Compound  Space group  Functional  Total magnetic moment per atom [μB/atom]
intermetallic LaCo$_{2}$  #191  r²SCAN  0.00